Computed values

Compound	Case	Theory	Remark	A$_{iso}$(³¹P) [MHz]	Axial hyperfine parameter b of phosphorus-31 (with A∥ = a + 2b) [MHz]
cubic GaP	(Te$_{P}$ + Si$_{Ga}$) complex, charge +1, spin 1/2, about C3v symmetry, nucleus: P with 1 Si at 2.24 Å and 3 Ga at 2.37 to 2.39 Å, 2.24 Å from the atom with the most spin, mean of 3 alike	PBEsol on HSE06 geometries	this charge is never the stable one; the isotropic part lacks core polarization; in a test radical the isotropic part was over 25% off the all-electron value	201	6.03